Relaxed structures from a DFT study of the aqueous cleavage of the Si-N bond of Si(OSiH3)2(NH2)-NHSiH3 (a cluster model of silicon oxynitride) by H2PO4⁻; 3 further explicit waters

They can include metastable forms and fragments. Learned potentials proposed many of the starting structures.

The reactants' complex (20 H, 2 N, 9 O, 1 P and 4 Si atoms, charge -1, singlet), relaxed in B3LYP-D4 in a continuum of water:
36
pbc="F F F"
N -0.154 -1.274 0.947
Si 1.228 -0.752 0.059
O 2.048 0.258 1.045
Si 2.097 1.179 2.406
O 2.285 -1.929 -0.357
Si 3.844 -2.411 -0.116
N 0.697 -0.027 -1.388
Si 1.287 -0.333 -2.988
O -3.593 2.067 0.753
P -2.06 1.849 0.354
O -1.463 1.024 1.589
O -1.956 0.994 -0.891
O -1.425 3.208 0.295
O -4.85 -0.285 0.865
O -2.935 -1.494 -0.686
O 1.05 3.009 -0.973
H -0.851 -1.819 0.434
H 0.018 -1.72 1.85
H 1.593 2.542 2.124
H 1.275 0.554 3.47
H 3.509 1.255 2.851
H 4.779 -1.348 -0.556
H 4.071 -2.703 1.32
H 4.062 -3.635 -0.918
H -0.262 0.362 -1.332
H 0.708 0.688 -3.896
H 0.919 -1.677 -3.508
H 2.767 -0.232 -3.007
H -1.02 0.146 1.345
H -4.102 1.206 0.827
H -4.834 -0.664 1.757
H -4.222 -0.837 0.335
H -3.261 -1.779 -1.553
H -2.539 -0.592 -0.836
H 0.182 3.127 -0.52
H 1.108 2.044 -1.101

The products' complex (20 H, 2 N, 9 O, 1 P and 4 Si atoms, charge -1, singlet), relaxed in B3LYP-D4 in a continuum of water:
36
pbc="F F F"
N 3.823 0.071 1.8
Si 2.207 0.019 0.667
O 2.105 1.665 0.881
Si 1.079 2.841 0.359
O 1.526 -0.914 1.864
Si -0.017 -1.354 2.235
N -2.598 1.045 -0.505
Si -3.789 2.244 -0.928
O -0.635 0.624 -2.304
P 0.32 -0.529 -1.756
O 1.538 -0.598 -2.644
O 0.732 -0.04 -0.318
O -0.473 -1.819 -1.642
O -2.949 -1.981 -0.593
O 3.202 -0.605 -0.503
O 0.95 -3.979 -0.815
H 4.223 -0.861 1.941
H 4.561 0.65 1.39
H -0.302 2.618 0.85
H 1.069 2.944 -1.118
H 1.58 4.12 0.922
H 0.008 -1.843 3.636
H -0.95 -0.205 2.15
H -0.499 -2.449 1.364
H -2.929 0.072 -0.442
H -4.873 2.413 0.078
H -4.403 1.833 -2.213
H -3.093 3.543 -1.086
H -2.057 1.247 0.339
H 3.623 0.453 2.728
H -3.53 -2.224 -1.329
H -2.041 -1.927 -0.993
H -1.404 0.829 -1.664
H 2.768 -0.685 -1.388
H 0.425 -3.188 -1.103
H 0.803 -4.03 0.14

An intermediate (20 H, 2 N, 9 O, 1 P and 4 Si atoms, charge -1, singlet), relaxed in B3LYP-D4 in a continuum of water:
36
pbc="F F F"
N -0.211 -1.856 -1.453
Si 0.34 -0.696 0.076
O 0.864 0.282 1.408
Si 0.236 1.573 2.187
O 1.613 -0.214 -0.908
Si 2.982 0.618 -0.486
N 0.36 -2.112 1.076
Si 0.957 -2.133 2.707
O -1.071 0.186 -0.11
P -2.345 0.508 -1.005
O -3.539 -0.187 -0.418
O -2.539 2.076 -0.775
O -2.02 0.228 -2.452
O -0.358 3.37 -1.608
O -2.79 -2.204 1.346
O 0.396 1.235 -3.165
H 0.561 -2.441 -1.784
H -0.54 -1.293 -2.245
H -1.112 1.293 2.745
H 1.147 1.906 3.311
H 0.139 2.762 1.301
H 3.723 -0.065 0.599
H 2.684 2.016 -0.095
H 3.827 0.644 -1.705
H 0.25 -3.032 0.653
H 0.128 -1.329 3.639
H 0.874 -3.552 3.15
H 2.372 -1.708 2.85
H -0.985 -2.485 -1.219
H -1.748 2.614 -1.081
H 0.029 2.66 -2.181
H 0.234 3.425 -0.841
H -3.068 -1.486 0.728
H -1.816 -2.169 1.338
H -0.516 0.871 -3.022
H 0.941 0.697 -2.561

An intermediate (20 H, 2 N, 9 O, 1 P and 4 Si atoms, charge -1, singlet), relaxed in B3LYP-D4 in a continuum of water:
36
pbc="F F F"
N -0.124 -0.111 2.36
Si 0.027 -0.455 0.454
O -1.565 -0.117 0.236
Si -3.112 0.223 0.648
O 0.448 -2.01 0.764
Si 1.193 -3.416 0.379
N 0.17 -0.696 -1.483
Si -1.11 -1.639 -2.306
O 1.737 3.117 0.485
P 1.704 1.946 -0.486
O 0.635 2.086 -1.573
O 1.223 0.675 0.426
O 3.069 1.551 -1.03
O -0.371 2.835 2.124
O -1.621 3.191 -0.463
O 3.073 -1.001 -1.872
H -0.323 0.892 2.515
H 0.76 -0.309 2.838
H -3.773 -1.028 1.099
H -3.157 1.214 1.75
H -3.825 0.749 -0.537
H 1.178 -3.624 -1.091
H 0.468 -4.525 1.039
H 2.599 -3.383 0.85
H 0.172 0.289 -1.827
H -1.58 -2.708 -1.402
H -2.206 -0.712 -2.649
H -0.528 -2.23 -3.531
H 1.127 -1.028 -1.707
H -0.841 -0.664 2.838
H 0.455 2.997 1.584
H -0.397 3.542 2.784
H -1.38 3.123 0.481
H -0.836 2.794 -0.919
H 3.582 -1.515 -1.229
H 3.13 -0.056 -1.551

An intermediate (20 H, 2 N, 9 O, 1 P and 4 Si atoms, charge -1, singlet), relaxed in B3LYP-D4 in a continuum of water:
36
pbc="F F F"
N 1.343 0.381 0.897
Si -0.082 0.515 -0.098
O 0.198 0.499 -1.77
Si 0.482 1.815 -2.741
O -0.085 2.244 -0.075
Si -0.259 3.594 0.803
N -1.734 0.342 0.43
Si -2.795 -1 0.134
O -0.068 -1.43 -0.141
P 0.395 -2.537 -1.112
O 0.125 -1.975 -2.578
O 1.964 -2.706 -0.973
O -0.249 -3.859 -0.923
O -1.259 -0.057 3.353
O 0.036 -2.438 2.525
O 3.274 -0.429 -0.92
H 1.465 -0.454 1.464
H 1.604 1.203 1.438
H 1.677 2.578 -2.318
H -0.694 2.708 -2.84
H 0.744 1.239 -4.084
H -0.007 4.775 -0.061
H -1.637 3.702 1.359
H 0.698 3.628 1.944
H -2.228 1.232 0.504
H -2.746 -1.511 -1.258
H -4.173 -0.488 0.371
H -2.581 -2.139 1.056
H 0.128 -0.978 -2.523
H 2.506 -1.852 -0.99
H -0.797 -0.914 3.232
H -1.459 0.201 2.428
H -0.047 -2.159 1.589
H -0.545 -3.209 2.602
H 2.667 -0.01 -0.24
H 4.136 -0.511 -0.484

An intermediate (20 H, 2 N, 9 O, 1 P and 4 Si atoms, charge -1, singlet), relaxed in B3LYP-D4 in a continuum of water:
36
pbc="F F F"
N -0.254 -1.477 1.817
Si -0.358 -0.571 0.088
O -1.749 -1.492 -0.307
Si -3.33 -1.319 0.071
O -1.203 0.725 0.813
Si -1.022 1.956 1.857
N -0.503 0.317 -1.665
Si -1.171 -0.645 -3.032
O 2.903 -0.676 -1.492
P 2.126 -1.039 -0.253
O 1.289 0.198 0.351
O 0.764 -1.808 -0.593
O 2.929 -1.734 0.819
O 2.319 -0.943 3.319
O 2.182 2.714 -0.242
O 2.046 1.522 -2.801
H -1.111 -1.349 2.361
H 0.528 -1.167 2.414
H -3.911 -0.065 -0.473
H -3.54 -1.331 1.543
H -4.064 -2.466 -0.518
H -0.168 1.575 3.013
H -2.361 2.347 2.367
H -0.411 3.145 1.203
H 0.393 0.742 -1.96
H -2.642 -0.649 -2.926
H -0.773 0.06 -4.274
H -0.605 -2.003 -3.03
H -0.138 -2.485 1.689
H -1.116 1.124 -1.5
H 2.488 0.01 3.359
H 2.625 -1.217 2.413
H 1.837 1.828 0.031
H 1.481 3.339 -0.002
H 2.421 0.69 -2.414
H 2.101 2.145 -2.046

A reactant or product on its own (10 H, 1 N, 6 O, 1 P and 3 Si atoms, singlet), relaxed in B3LYP-D4 in a continuum of water:
21
pbc="F F F"
N -0.422 0.547 2.072
Si 0.109 0.615 0.443
O 1.451 1.47 0.239
Si 2.953 1.622 -0.439
O -1.099 1.106 -0.497
Si -2.073 0.832 -1.807
O 0.497 -0.955 0.017
P -0.112 -2.347 0.451
O 0.788 -3.474 0.164
O -0.505 -2.177 1.959
O -1.527 -2.437 -0.267
H 0.256 0.786 2.798
H -1.314 0.997 2.288
H 3.759 2.487 0.448
H 3.573 0.282 -0.561
H 2.816 2.243 -1.776
H -3.404 0.399 -1.327
H -2.19 2.102 -2.557
H -1.471 -0.215 -2.662
H -0.589 -1.197 2.219
H -1.497 -2.685 -1.208
